Simulation summary

Formula, System, Functional, Remark, Result
elementary step SiH₃N(CH₃)₂* → N(CH₃)₂* + SiH₃* over the Si termination of Mo₃Si(110) in the presence of preadsorbed bromine (7.4 atoms/nm²), slab cell with a surface area of 1.35 nm², optB88-vdW//rev-vdW-DF2, the same calculation in rev-vdW-DF2 missed its lab check on clean surfaces' barriers; it binds differently on the clean surface, "TS energy shift, covered minus clean surface, gas-referenced 3.64 eV"
clean Si(100)-p(2×2) with buckled dimers, "one impact of a neutral 25 eV Kr atom, at normal incidence, aiming point 0.1 Å from the highest Si atom, line of incidence 0.10 Å from surface Si and 1.82 Å from Si at a depth of 1.4 Å, substrate at 0 K, depths relative to the highest substrate atom, positive into the substrate", r2SCAN molecular dynamics, "one trajectory, not a mean", kinetic energy of the impinging particle at a simulation time of 69.8 fs 4.08 eV; kinetic energy of the impinging particle at a simulation time of 121.3 fs 1.51 eV; kinetic energy of the impinging particle at a simulation time of 205.3 fs 0.55 eV; kinetic energy of the impinging particle at a simulation time of 304.3 fs 2.35 eV; kinetic energy of the impinging particle at a simulation time of 358.3 fs 2.39 eV
the aqueous cleavage of the Si-Si bond of SiF3-SiH2OH (a cluster model of silicon) by water, "3 further explicit waters, in pure water, associative path", PBE0-D3(BJ)/SMD//B3LYP-D4, this method missed its lab check; the change with temperature is unreliable, log10 of the Eyring rate constant per bond (s⁻¹) in pure water at 80 °C -2.2; log10 of the Eyring rate constant per bond (s⁻¹) in pure water at 160 °C -0.9
tetragonal rutile tin dioxide, "In_Sn–In_Sn center, charge -1, spin 1/2, about Cs symmetry, nucleus: In with 6 O at 2.06 to 2.21 Å, part of the defect, 2.21 Å from the atom with the most spin", PBEsol on HSE06 geometries, -, ¹¹⁵In nuclear quadrupole coupling constant -86.5 MHz; atomic spin population (Voronoi partitioning) -0.004 electrons
N-incorporated SiO₂ on 4H-SiC(112̄0), N atom (bonded to 1 C at 1.55 Å and 2 Si at 1.78 to 1.80 Å; bonded to the added C; 0.9 Å into the 4H-SiC from the interface) at C on Si's site (charge 0; 0.9 Å into the 4H-SiC from the interface) in a stack, HSE06 ΔSCF, atoms' shifts narrowly missed their lab check; one small model of the interface, defect-induced shift in the N 1s binding energy of the same atom 0.35 eV
α-cristobalite SiO₂(101) slab bearing 4.9 single silanols (≡Si-OH) per square nanometer of surface, "band of the O-H stretch of hydrogen-bonded OH bonded to Si (one mode per cell) at the reacting site after the step O-SiMe3* + WF6 → O-WF5* + SiMe3F (earlier: SiMe3(NMe2) binds at O-H and loses NMe2 as HNMe2), 1.6 nm² per periodic cell", rev-vdW-DF2, the product may have lower forms, avg. bond length (stretching bonds) 0.973 angstrom
O diffusion into the W(110) surface, "10.5 oxygen adatoms per square nanometer (6 per cell), all left on the surface but the most weakly bound, which moves from its best buried site no deeper than 2.15 Å to its best site 2.15 to 4.3 Å deep", rev-vdW-DF2, "not checked against measurements; not the effective barrier, as the route passes a lower minimum that would trap the atom", "transition-state energy relative to the initial state, excluding zero-point energy 1.45 eV"
Ru(0001) surface with a 1/4 ML p(2×2) oxygen adlayer in hcp hollow sites, "Si atom (bonded to 4 I, and to O of the surface) of intact adsorbed SiI4, adsorbate coverage of 0.99 per nm²", r2SCAN on r2SCAN+rVV10 geometries, "at best metastable, as a reacted form is lower", "ground-state QTAIM charge of Si 1.74 e; Bader charge on Si in the core-hole state, including the charge of the hole 0.96 e; extra electrons in the adsorbate's Bader volumes with the core hole relative to the ground state (overestimate of charge transfer) 1.13"